Calculated properties

| compound | system | functional | Bader effective charge of an individual Zr atom at a distance of 3.3 Å from the defect center [e] | Bader effective charge of an individual Zr atom at a distance of 3.4 Å from the defect center [e] | Bader effective charge of an individual O atom at a distance of 4.4 Å from the defect center [e] |
|---|---|---|---|---|---|
| monoclinic ZrO2 | nearest-neighbor H_{i}–C_{O} pair, O site (3 × Zr, 2.05–2.16 Å), q = +3 | r2SCAN | 2.67 | 2.66 | -1.32 |